Computed values

compound  space group  case  functional  result
tetragonal Ba2La2MnO6  No. 139  [110] axis strained uniaxially by -1%  PBEsol  mean atomic volume 16.4 Å³/atom
orthorhombic barium carbonate  No. 62  -  PBE0  calculated bandgap 7.08 eV